r2SCAN meta-GGA predicts that the 24 In atoms in non-crystalline InGaZnO₄ (melt-quench model no. 8, without defects) (remark: not checked against measurements; a learned potential made the glass) has a mean In 1s core-level binding-energy shift in the initial-state approximation for the 8 sites bonded to 5 O, with respect to the mean of all In sites of 0.11 eV and a mean In 1s core-level binding-energy shift in the initial-state approximation for the 15 sites bonded to 6 O, with respect to the mean of all In sites of -0.05 eV.